First-principles data

Crystal; Space group; Functional; Result
La5Cu3GaSi4BrF; R-3m, rhombohedral; r2SCAN+rVV10; volume per atom 22 Å³ per atom
ZnBeS2; Pna2_1, orthorhombic; r2SCAN+rVV10; net spin moment 0.0 μB per atom
CuMn2Te6; Pbca, orthorhombic; r2SCAN; formation enthalpy -0.3 eV per atom
Ca3ZnGe3; C2/m; r2SCAN; formation enthalpy -0.7 eV per atom